Calculated properties

| compound | symmetry | theory | remark | formation energy [eV/atom] |
|---|---|---|---|---|
| Cd3ZnS4 | C2/m | PET-OMAD-S (machine-learned potential) | - | -0.5 |
| Ba3CaS4 | P4/mmm | PBEsol | - | -2.1 |
| Cu3AsSeS3 | Aem2 | MACE-MPA-0 (machine-learned potential) | - | -0.2 |
| CoCu | Pm-3m | HSE06 | doubtful: it includes the strain energy of another functional's geometry | 0.3 |